First-principles data

## non-crystalline In–Ga–Zn oxide with [In]:[Ga]:[Zn] = 3:1:2, In atom (bonded to 6 O; to 5 O without the defect; 3.96 Å from the defect) at an O vacancy (charge 0; the missing O was bonded to 1 In, 1 Ga and 2 Zn; nearest metals In at 1.4 Å, Zn at 1.8 Å, Zn at 2.6 Å, Ga at 3.0 Å and Ga at 3.6 Å)
r²SCAN results
remark: such values missed their lab check, which had only other elements; a learned potential made the glass
¹¹⁵In NQCC (C_Q): 139 MHz
EFG tensor asymmetry: 0.51